We ran r2SCAN+rVV10 on Ge₅OSe₄ in Pnma and found that its formation energy is -0.3 eV per atom. We ran DFT (r2SCAN) on GdGaO₂ in P2₁/m (remark: the magnetic order is undecided) and found that its largest atomic moment is 6.82 μB, its magnetisation is 0.00 T, its size of the spin polarisation at Fermi level is 0.00 % and its lead of parallel spins over the best other order is -3 meV per magnetic atom. When V₂Mn₃Ge in Immm is calculated with DFT (r2SCAN), the magnetic moment is 0.8 μB per atom. When KFe₂Ge₃O₈(OH)₃ in P6₃/m is calculated with r2SCAN+U, the shear modulus is 66 GPa and the Young's modulus is 169 GPa. When SrFeAsO in Imm2 is calculated with DFT (r2SCAN), the density is 5.51 g/cm³, the energy above competing phases is -11 meV/atom and the cohesive energy is 4.60 eV/atom. We ran DFT (r2SCAN) on GdNbSiN₄ in Cmcm and found that its formation energy is -1.3 eV per atom. When Ga₃TiO₆ in R3̄m is calculated with r2SCAN+U (remark: the magnetic order is undecided), the magnetic moment is 0.0 μB per atom. We ran DFT (r2SCAN) on Ir3Si2 in P-3m1 and found that its density is 14.89 g/cm³, its cohesive energy is 6.82 eV/atom and its states at Fermi level is 0.196 per eV per atom. When Ir3Si2 (hexagonal, P63/mmc) is measured, the density is 15.22 g/cm³.